Computed values

Br-doped 2H-MoSe$_2$ (P63/mmc) with 2.08% of Se sites substituted (6.7×10²⁰ cm⁻³), bulk layered structure, superlattice of neutral dopant atoms, dopant-free r2SCAN+rVV10 cell parameters; r2SCAN+rVV10 (remark: not checked against measurements; rough, as the carriers share unlike valleys); mean linear eigenstrain of the cell: -0.035 %; Δc/c upon cell relaxation: -0.077 %; relative change in lattice parameter perpendicular to c at zero stress: -0.013 %; doping-induced linear strain coefficient β (ε = βN): -0.52 Å3; computed lattice-strain contribution to the doping-induced band gap change: -0.004 eV
the reaction SiH3N(CH3)2* → SiH2N(CH3)2* + H* on Si-terminated MnP-type RhSi(011) (axes b < a < c) precovered with 3.8 CH2CHCH2 per nm², 1.58 nm² cell; rev-vdW-DF2 (remark: this method missed its lab check on clean surfaces' barriers; the layer rearranges into a higher form than its reference, and a lower one may exist; an adsorbed state may be short-lived; it may split as it lands; the layer has a lower arrangement that the search missed); E$_{TS}$ − E$_{IS}$, with the adsorbed reactant as initial state: 0.01 eV
reaction Mo(C6H6)2* → Mo(cyclo[CCHCHCHCHCH])(C6H6)* + H* on Si-terminated Mo5Si3(110); RPBE//rev-vdW-DF2; E$_{TS}$ − E$_{IS}$, with the adsorbed reactant as initial state: 1.42 eV; E$_{TS}$ − E(gas-phase reactant): 1.26 eV
Ru substituting for Ni at the (011) twin boundary in MnP-type NiSi, 1.51 solute atoms per nm²; r2SCAN; minimum Ru-Si distance: 2.28 Å; minimum Ru-Ni distance: 2.70 Å; net atomic charge of the Ru solute from Bader analysis: -1.10 e; change in grain boundary normal expansion with respect to the clean boundary: 0.02 Å
H at an interstitial site in amorphous Ga-Zn oxide (Ga:Zn = 2:1 at. ratio), 168-atom model no. 3, E$_F$ = E$_{CBM}$, chemical potential from ½H$_2$; HSE06 (relaxed in HSE06) (remark: a learned potential made the glass; not checked against measurements); formation energy of the charge -1 defect at its most stable site, with only hydrides counted in the -1 state: 0.19 eV
RuTi (Pm-3m), Ag migration by the vacancy mechanism, on Ru's site, paired with a vacancy of Ru; PBEsol on r2SCAN geometries (remark: not checked against measurements; an upper bound; activation energies built on it missed their lab check); 3D migration barrier: 3.89 eV; energy of the highest solute–vacancy exchange transition state above the lowest-energy solute–vacancy pair: 3.37 eV
the gas-phase protolysis Ta(CH3)3Cl2 + CH3C(O)OH → Ta(CH3C(O)O)(CH3)2Cl2 + CH4; transition-state theory with Eckart tunneling on ωB97M-V//ωB97X-D3(BJ) (remark: this method missed its lab check on rates); log₁₀ of the second-order rate constant (cm³ molecule⁻¹ s⁻¹) in the infinite-pressure limit at 100 °C: -16.4; log₁₀ of the second-order rate constant (cm³ molecule⁻¹ s⁻¹) in the infinite-pressure limit at 200 °C: -16.3; log₁₀ of the second-order rate constant (cm³ molecule⁻¹ s⁻¹) in the infinite-pressure limit at 300 °C: -16.2; log₁₀ of the second-order rate constant (cm³ molecule⁻¹ s⁻¹) in the infinite-pressure limit at 400 °C: -16.0
gas-phase reaction Hf(CH3)2Cp2 + SiH3OSiOSiH3 → Hf(Si(CH3)(OSiH3)2)(CH3)Cp2, second reactant: a molecular model of a twofold Si, which is a silylene; surface modeled: silica; ωB97X-D3(BJ); ΔS$_r$(T = 298 K, P = 1 bar): -183.4 J/(mol K); reaction zero-point energy change ΔE$_{ZPE}$: 8.4 kJ mol⁻¹